First-principles data

Zn<sub>2</sub>MgSeTe<sub>2</sub> (space group Imm2, #44) | r²SCAN | cell parameter a 4.280 angstrom | lattice constant b 4.307 angstrom | c-axis lattice parameter 18.22 angstrom | ρ<sub>calc</sub> 4.838 g cm⁻³ | average nearest-neighbor distance 2.590 angstrom | Zn–neighbour distance averaged over the 4 closest atoms 2.609 angstrom
HfBaSbP (space group Cm, #8) | r²SCAN | P–neighbour distance averaged over the 3 closest atoms 2.695 angstrom | Sb–neighbour distance averaged over the 3 closest atoms 2.962 angstrom
Ga<sub>2</sub>In<sub>2</sub>AsP<sub>3</sub> (space group P3m1, #156) | r²SCAN (remark: without LO-TO splitting) | ω<sub>max</sub>(Γ) 364 1/cm
As<sub>2</sub>S<sub>2</sub>Se (space group R-3m, #166) | rVV10 | reciprocal of the direction-averaged inverse hole effective mass 0.450 m_e | Hill shear modulus 26.41 GPa | isotropic Young's modulus in the Voigt–Reuss–Hill (VRH) scheme 65.78 GPa | stiffness matrix element C11 108.6 GPa | stiffness matrix element C12 33.66 GPa
MoN (space group P6<sub>3</sub>/mmc, #194), +1% uniaxial strain along [0001] | LDA | lowest zone-center optical phonon frequency (negative if imaginary) 117.5 1/cm
Pb3ZnSn2Te6 (space group Amm2), on the lattice of Pb3CdSn2Te6 | r²SCAN | average nearest-neighbor distance 3.011 angstrom | mean Zn-site bond distance (CN = 6) 3.052 angstrom
InSr<sub>3</sub>O (space group Pm-3m, #221) | GGA-PBEsol | lowest zone-center optical phonon frequency (negative if imaginary) 84.26 1/cm | EPC constant λ 0.504 | electron mean free path λ (300 K) 3.416 nm
Cd6Zn2SSe7 (space group P3m1) | MACE-MPA-0 (machine-learned potential) | ΔE<sub>f</sub> -0.64 eV per atom
HgMg<sub>3</sub>S<sub>4</sub> (space group P-43m, #215) | HSE | calculated band gap 3.00 eV
Mo<sub>2</sub>WSe<sub>2</sub>Te<sub>4</sub> (space group P3m1, #156), -1% biaxial strain in the (0001) plane | HISS | calculated band gap 0.99 eV
Sn<sub>3</sub>ZrS<sub>7</sub>Se (space group R3m, #160) | GGA-PBEsol | ΔE<sub>f</sub> -0.66 eV per atom
ThLi<sub>2</sub>Rb<sub>2</sub>O<sub>4</sub> (space group C2/m, #12), +2.25% biaxial strain in the (010) plane | rMS-RPBEl (remark: doubtful: the cell isn't fully relaxed) | calculated lowest direct bandgap 3.694 eV
InAl2P3 (space group I-4m2) | TASK | calculated band gap 2.49 eV
TiZr<sub>3</sub>C (space group Pm-3m, #221) | SevenNet-l3i5 (machine-learned potential) | compression modulus 138 GPa
GeTe (space group P6<sub>3</sub>/mmc, #194) | MS0 | density of states N(E) averaged over approximately E<sub>F</sub> ± 0.2 eV 0.194 states/eV per atom | mean Fermi speed 6.561 10⁵ m/s
MgCaSe<sub>2</sub> (space group R-3m, #166) | LMBJ | conduction-band effective mass 0.49 m_e